Simulation summary

SrMgAl4 (space group No. 191), on the lattice of SrMgGa4 by r2SCAN => ρλ along the c-axis 17.78 10⁻¹⁶ Ω m²
TaAl5 (space group No. 123) by PBEsol => ρλ along the c-axis 9.082 10⁻¹⁶ Ω m²
LaSi2 (space group No. 186) by r2SCAN => ρλ along the c-axis 22.05 10⁻¹⁶ Ω m²
Ta2Rh2In (space group No. 139) by r2SCAN => ρλ along the c-axis 11.63 10⁻¹⁶ Ω m²
CuZrSn (space group P63mc) by r2SCAN => ρλ along the c-axis 11.65 10⁻¹⁶ Ω m²
LaGa3Al (space group No. 107) by PBEsol => ρλ along the c-axis 29.15 10⁻¹⁶ Ω m²
Cd2Zn3Al (space group No. 166) by PBEsol => ρλ along the c-axis 7.024 10⁻¹⁶ Ω m²
SnCu (space group No. 191) by PBEsol => ρλ along the c-axis 12.02 10⁻¹⁶ Ω m², relative energy vs. the P63/mmc polymorph 102.0 meV atom⁻¹
SrZnAgSn2 (space group No. 119) by r2SCAN => ρλ along the c-axis 29.60 10⁻¹⁶ Ω m²
Ti2Pd3Ag (space group P4mm) by r2SCAN => ρλ along the c-axis 30.22 10⁻¹⁶ Ω m²
SrAl2 (space group I41/amd), on the lattice of SrZn2 by r2SCAN => ρλ along the c-axis 17.83 10⁻¹⁶ Ω m²
LaCaCu2Ga2 (space group No. 164), on the lattice of SrCaCu2Ga2 by r2SCAN => ρλ along the c-axis 16.58 10⁻¹⁶ Ω m²
CaCu2As2 (space group I4/mmm) by r2SCAN => ρλ along the c-axis 19.09 10⁻¹⁶ Ω m²
TaGeSb (space group No. 129) by r2SCAN (remark: doubtful) => ρλ along the c-axis 52.38 10⁻¹⁶ Ω m²
YZrTe (space group No. 129), on the lattice of ScZrTe by r2SCAN => ρλ along the c-axis 26.89 10⁻¹⁶ Ω m²
SrZn4 (space group I4/mmm) by r2SCAN => ρλ along the c-axis 12.37 10⁻¹⁶ Ω m²